r2SCAN+rVV10 run on bare MgO(100) surface, surface O atom (bonded to 5 Mg, and to Zn of the adsorbate; 0.1 Å above the adsorbate-free surface's top heavy atom) beside intact adsorbed ZnEt2, surface coverage 0.71 nm⁻² finished: O-Mg bond length (min) = 2.13 Å, longest O–Mg bond length = 2.20 Å, length of the O-Zn bond to the adsorbed species = 2.12 Å